First-principles data

| Compound | Space group | Case | Theory | Remark | Result |
|---|---|---|---|---|---|
| adlayer of hfac on Ir(111) | - | 1.61 nm² cell, hfac: hexafluoroacetylacetonate | rev-vdW-DF2 | - | eΦ at an adsorbate coverage of 3.1 per nm² 6.09 eV; mean Bader partial charge summed over each adsorbate, at 3.1 adsorbates per square nanometer -0.73 e |
| pseudomorphic Pt/Al(110) | - | 3-ML overlayer | r2SCAN+rVV10 | the first layer mixes with or tears the substrate; a form with a torn or sheared substrate is lower | work function 5.55 eV; shortest distance between the first layer and substrate Al atoms 2.46 Å; net atomic charge from Bader analysis, per first-layer atom -2.02 e; abs(m_s) per atom in the topmost layer, Hirshfeld partitioning 0.00 μ_B; first moment of the top layer's d-projected DOS relative to E_F -2.21 eV |
| NiSi | Pnma | isolated [010] nanowire with a diameter of 1.65 nm, made, 60-atom Ni₃₀Si₃₀ repeat unit | PBEsol on rescaled r2SCAN geometries | this method missed its lab check on elements' work functions; partly reconstructed from the ideal cut | work function 4.63 eV |
| an adlayer of CH3O on Mo/N-terminated β-Mo2N(001) | - | 1.08 nm² cell | rev-vdW-DF2 | the surface itself rearranges; a forced packing, past saturation | eΦ at an adsorbate coverage of 12.0 per nm² 3.21 eV; mean Bader partial charge summed over each adsorbate, at 12.0 adsorbates per square nanometer -0.54 e; eΦ at an adsorbate coverage of 13.0 per nm² 3.14 eV; mean Bader partial charge summed over each adsorbate, at 13.0 adsorbates per square nanometer -0.56 e |
| pseudomorphic Pd/W(110) | - | 3-ML overlayer | r2SCAN+rVV10 | - | work function 5.21 eV; shortest distance between the first layer and substrate W atoms 2.68 Å; net atomic charge from Bader analysis, per first-layer atom -0.29 e; abs(m_s) per atom in the topmost layer, Hirshfeld partitioning 0.00 μ_B; first moment of the top layer's d-projected DOS relative to E_F -1.62 eV |
| H/RuAl(110) with 4.0 H atoms nm⁻² adsorbed on the originally clean surface | - | simulation cell with a 1.00 nm² cross-section parallel to the surface | r2SCAN+rVV10 | r2SCAN+rVV10's magnetism here may be an artefact; this method missed its lab check on level shifts | work function 4.81 eV; ΔWF vs. unmodified surface -0.02 eV |
| MoP | P6̄m2 | freestanding (0001) thin film (t = 1.75 nm), 11-atomic-layer slab, Mo termination on both surfaces, ordered F overlayer adsorbed on the upper one at a coverage of 5.5 atoms/nm² | r²SCAN | this method missed its lab check on elements' work functions | mean work function φ (upper and lower surfaces) 4.43 eV |
| initially bare Cu(111), after adsorbing 4.6 H per nm² | - | 0.66 nm² cell | rev-vdW-DF2//r2SCAN+rVV10 | r2SCAN+rVV10 missed its lab check on level shifts | work function 5.04 eV; ΔWF vs. unmodified surface -0.02 eV |
| CN-covered Si-terminated HfSi(210) surface (cell axes b < c < a) | - | 1.07 nm² of surface per periodic cell | rev-vdW-DF2 | at best metastable in rev-vdW-DF2; lies above a mixture of thinner and denser layers in rev-vdW-DF2 | eΦ at an adsorbate coverage of 8.4 per nm² 6.76 eV; mean Bader partial charge summed over each adsorbate, at 8.4 adsorbates per square nanometer -1.00 e |
| layer of I adatoms on Si-terminated PtSi (011) (axes b < a < c) | - | 1.58 nm² of surface per periodic cell | rev-vdW-DF2 | - | eΦ at an adsorbate coverage of 0.6 per nm² 5.08 eV; mean Bader partial charge summed over each adsorbate, at 0.6 adsorbates per square nanometer -0.43 e; eΦ at an adsorbate coverage of 2.5 per nm² 5.06 eV; mean Bader partial charge summed over each adsorbate, at 2.5 adsorbates per square nanometer -0.42 e; eΦ at an adsorbate coverage of 3.8 per nm² 5.04 eV; mean Bader partial charge summed over each adsorbate, at 3.8 adsorbates per square nanometer -0.42 e |
| Pt(111) bearing a layer of Pt adatoms | - | 1.29 nm² of surface per periodic cell | rev-vdW-DF2 | at best metastable in rev-vdW-DF2; lies above a mixture of thinner and denser layers in rev-vdW-DF2 | eΦ at an adsorbate coverage of 15.5 per nm² 5.74 eV; mean Bader partial charge summed over each adsorbate, at 15.5 adsorbates per square nanometer -0.04 e |
| layer of adsorbed N(CH₃)₂ on aluminum-terminated Al₃Ti (110) | - | 1.4 nm² of surface per periodic cell | rev-vdW-DF2 | - | eΦ at an adsorbate coverage of 2.9 per nm² 3.23 eV; mean Bader partial charge summed over each adsorbate, at 2.9 adsorbates per square nanometer -0.96 e; eΦ at an adsorbate coverage of 3.6 per nm² 3.06 eV; mean Bader partial charge summed over each adsorbate, at 3.6 adsorbates per square nanometer -0.95 e; eΦ at an adsorbate coverage of 4.3 per nm² 2.92 eV; mean Bader partial charge summed over each adsorbate, at 4.3 adsorbates per square nanometer -0.95 e |
| an adlayer of OH on Si-terminated Mo5Si3(110) | - | 1.01 nm² cell | rev-vdW-DF2 | - | eΦ at an adsorbate coverage of 13.9 per nm² 4.57 eV; mean Bader partial charge summed over each adsorbate, at 13.9 adsorbates per square nanometer -0.73 e |
| Co | P6₃/mmc | isolated [0001] nanowire with a diameter of 0.58 nm, made, 10 atoms/cell | PBEsol | this method missed its lab check on elements' work functions | work function 4.42 eV |
| clean Ag(111) surface after uptake of 1.2 Cl atoms/nm² | - | simulation cell with a 0.86 nm² cross-section parallel to the surface | RPBE//r2SCAN+rVV10 | r2SCAN+rVV10 missed its lab check on level shifts | work function 4.64 eV; ΔWF vs. unmodified surface 0.38 eV |
| RuSi | Pm3̄m | freestanding (110) thin film (t = 1.24 nm), 6 monolayers | RPBE on rescaled r2SCAN geometries | this method missed its lab check on elements' work functions | work function 4.79 eV |
| an adlayer of atomic Cl on Ni-terminated δ-Ni2Si(100) (axes b < a < c) | - | 1.05 nm² cell | rev-vdW-DF2 | the surface itself rearranges | eΦ at an adsorbate coverage of 9.6 per nm² 5.83 eV; mean Bader partial charge summed over each adsorbate, at 9.6 adsorbates per square nanometer -0.53 e |
| CuAl2 | I4/mcm | free-standing 0.99 nm thick (110) film, 9 atomic layers, both faces Al-terminated and cut 1.35 Å above the next Al layer | RPBE on rescaled r2SCAN geometries | this method missed its lab check on elements' work functions | work function 4.33 eV |
| pseudomorphic Ag/Ti(0001) | - | 3-ML overlayer | r2SCAN+rVV10 | the slab's magnetism may be an artefact | work function 4.42 eV; shortest distance between the first layer and substrate Ti atoms 2.88 Å; abs(m_s) per atom in the topmost layer, Hirshfeld partitioning 0.00 μ_B; first moment of the top layer's d-projected DOS relative to E_F -4.34 eV |
| single Bi atom on S-deficient freestanding monolayer 1T-TiS₂, one S atom removed from the top surface | - | adsorbed state reached from the upper face, periodic substrate layer of 47 atoms | r2SCAN+rVV10 | - | adatom-side work function 5.34 eV |
| atomic P adlayer on Si-terminated CoSi₂(111) | - | 1.12 nm² of surface per periodic cell | rev-vdW-DF2 | - | eΦ at an adsorbate coverage of 8.1 per nm² 5.23 eV; mean Bader partial charge summed over each adsorbate, at 8.1 adsorbates per square nanometer -0.39 e; eΦ at an adsorbate coverage of 10.8 per nm² 5.17 eV; mean Bader partial charge summed over each adsorbate, at 10.8 adsorbates per square nanometer -0.31 e; eΦ at an adsorbate coverage of 13.5 per nm² 4.95 eV; mean Bader partial charge summed over each adsorbate, at 13.5 adsorbates per square nanometer -0.20 e |
| Ta | Im-3m | free-standing 1.24 nm diameter [111] nanowire, 19 atoms per repeat | r²SCAN | this method missed its lab check on elements' work functions; magnetic here, unlike the bulk, perhaps spuriously | work function 4.27 eV |
| pseudomorphic Co/Ag(100) | - | overlayer coverage Θ = 1 monolayer | r2SCAN+rVV10 | - | work function 4.35 eV; shortest distance between the first layer and substrate Ag atoms 2.68 Å; net atomic charge from Bader analysis, per first-layer atom 0.15 e; abs(m_s) per atom in the topmost layer, Hirshfeld partitioning 2.00 μ_B; first moment of the top layer's d-projected DOS relative to E_F -1.12 eV |
| Al | Fm-3m | free-standing 1.84 nm thick (111) film, 8 atomic layers | r²SCAN | this method missed its lab check on elements' work functions | work function 4.14 eV |